First-principles data

According to HSE06+D3, In4Ga2Te3Se3 (P3m1) (at 2 gigapascals) has a calculated minimum direct band gap of 0.957 eV.
At the r2SCAN level, MgHg2Zn3Se6 (Pmm2) shows a mean atomic volume of 25.4 Å³/atom.
At the PET-OMat-S (machine-learned potential) level, PbSnZnTe3 (Imm2) shows a minimum optical phonon frequency ω_min at the Γ point (imaginary modes negative) of -91.83 cm^-1.
At the GW (G0W0@r2SCAN) level, gallium antimonate (C2/m) (+0.75% shear deformation between [010] and [001]) shows a calculated minimum direct band gap of 3.925 eV.
At the PET-OMat-S (machine-learned potential) level, MnRePt6Ni (Fmm2) shows a formation energy per atom of -0.19 eV atom⁻¹.
According to PBEsol, SnSi2 (P6/mmm) has a calculated bandgap of 0.00 eV.
At the PBEsol level, CuIn2Bi (R3m) (under biaxial strain of +1.2% in the (0001) plane) shows a mean atomic volume of 24.3 Å³/atom.
According to PBEsol, FeCoMn4 (P21/m) (remark: doubtful) has a net spin moment of 0.06 μ_B/atom.